First-principles data

orthorhombic AlGaN2(010) [wurtzite (10-10)] covered by cubic TiC(100) by r2SCAN+rVV10 with HSE06 band edges (remark: this method failed a lab check: a barrier's change between two metals on one substrate) => Schottky barrier Φn 1.96 eV, Schottky barrier Φp 2.43 eV
cubic TiN(100) grown on cubic GaP(110) by r2SCAN+rVV10 (remark: this method failed a lab check: work of separation) => work of separation per unit area 0.90 J/m^2
4H-SiC/a-Ta0.6Nb0.4O2.5 interface by r²SCAN (remark: a learned potential made the glass) => density of the insulating layer 5.478 g cm⁻³, ε_inf (insulator) 3.893
TiAl3 on a Si(111) substrate by r²SCAN => interface energy E_int 1.06 J/m^2